HSE06+D3 run on rhombohedral aluminium carbide finished: calculated bandgap energy = 2.16 eV [expt.: band gap 3.0 eV (approximate value)]
DFT (r2SCAN) run on orthorhombic Ba₅In₄Sb₆ (space group Pmmn, No. 59) finished: ε_∞ = 12.24
DFT (r2SCAN) run on orthorhombic dicalcium stannide finished: calculated density = 3.45 g/cm3, ΔE vs. competing phases = -64 meV atom⁻¹, atomisation energy per atom = 3.24 eV/atom [expt.: density 3.47 g/cm³ (single crystal, 273 K)]
hybrid DFT (HSE06) run on orthorhombic vanadium(II) fluoride (space group Pbcn, No. 60) finished: magnetic moment = 0.00 μB/atom
DFT (r2SCAN) run on cubic Na₃AuB₃H₃ (space group Im-3, No. 204) finished: difference in reflectivity between polarization directions at a wavelength of 555 nm = 0 points
phonons alone in r2SCAN, at 300 K run on tetragonal LaNiGe₃ (space group I4mm, No. 107) finished: electron mean free path λ at 300 K (r2SCAN) = 13.6 nm
Boltzmann equation in PET-OMat, on a structure that the potential relaxed and DFT didn't run on trigonal MnGeB₂O₆ (space group P-31c, No. 163), temperature: 300 finished: relative weight of the Wigner coherence term in κ_lat at 300 K (BTE with an ML interatomic potential) = 4.89 %, MLIP-BTE ratio of four-phonon to total scattering for heat-conducting modes at T = 300 K = 5.5 %, MFP below which phonons contribute 50% of κ_lat at 300 K (ML potential, BTE) = 32.6 nm, κ_L along a at 300 K (MLIP, BTE) = 9.30 W/(m K), lattice thermal conductivity κ_b at 300 K from BTE calculations with an ML potential = 9.30 W/(m K), MLIP-based BTE lattice thermal conductivity along c at 300 K = 6.06 W/(m K)
linear response in r2SCAN run on Ti2Nb2In (space group I4/mmm) finished: electron-phonon coupling constant λ = 0.59
Boltzmann transport at a constant relaxation time (r2SCAN's bands fitted to HSE06's, with spin-orbit coupling) run on cubic Cu₆TaNbTe₈ (space group F-43m, No. 216), temperature: 900, bands: hse06, doping: 19 finished: thermoelectric power from the band structure alone for 10¹⁹ electrons/cm³ at 900 K = -520 μV K⁻¹, conductivity mass of electrons (n = 10¹⁹ cm⁻³, T = 900 K) = 1.80 mₑ, N_v*K* (n-type, 10¹⁹ cm⁻³, 900 K) = 1.1, maximum n-type power factor at 900 K (τ = 10 fs) = 23.7 μW/(cm K²), n-type PF_max (best axis, 900 K, τ = 10 fs) = 23.7 μW/(cm K²), n-type power factor anisotropy at 900 K (best-axis peak over worst-axis value at the same doping) = 1.0
DFT (r2SCAN) run on Zn(NH2)Cl (space group I4mm) finished: calculated density = 2.37 g/cm3, atomisation energy per atom = 3.15 eV/atom
DFT (r2SCAN) run on orthorhombic Ag₂GeS₃ (space group Cmc2₁, No. 36) finished: magnetic moment = 0.00 μB/atom
r2SCAN+rVV10 run on (001)-oriented monoclinic CsKIn₂Sb₈ surface (space group C2, No. 5) finished: surface energy σ = 0.27 J/m2